[PBEsol on r2SCAN+rVV10 geometries] a shorted capacitor of wurtzite AlN (0001) between Nb(111) electrodes, 8 cation planes thick, bcc Nb strained to fit the film, abrupt single-domain model (remark: not checked against measurements; an electrode reconstructed): out-of-plane E-field in the film (negative if depolarizing) = 1.1 MV/cm
[ωB97M-V/SMD//B3LYP-D4 with no outer waters] aqueous [Ce(H2PO4)3(H2O)6], tricapped trigonal prismatic, doublet, ligand bound by 3 phosphoryl O, protonated at phosphoryl O ×6; ligand, in any protonation state: phosphate: min. WBO(Ce–O_phosphoryl) = 0.38, highest Wiberg bond order from Ce to the ligand's phosphoryl O = 0.43, lowest Ce–O(H2O) WBI = 0.21, highest Wiberg bond index (WBI) between Ce and a coordinated water molecule = 0.28